Calculated properties

Task: estimate the r²SCAN + a Boltzmann size-effect model result for NaTl-type lithium aluminide ((111) top surface, current in that plane and perpendicular to [10-1], single crystal with fully diffuse surfaces) (remark: not checked against measurements; its bulk resistivity comes from a calculation that missed its lab check).
Answer: resistivity at 295 K for a film thickness of 5 nm 77.2 μΩ-cm, resistivity at 295 K for a film thickness of 10 nm 59.4 μΩ-cm and resistivity at 295 K for a film thickness of 20 nm 49.2 μΩ-cm

Q: What does r²SCAN + a Boltzmann size-effect model give for D022 NbPd3 ((100) top surface, current in that plane and perpendicular to [010], single crystal with fully diffuse surfaces) (remark: not checked against measurements; its bulk resistivity comes from a calculation that missed its lab check)?
A: The resistivity at 295 K for a film thickness of 5 nm is 43.3 μΩ-cm, the resistivity at 295 K for a film thickness of 10 nm is 31.9 μΩ-cm and the resistivity at 295 K for a film thickness of 20 nm is 25.6 μΩ-cm.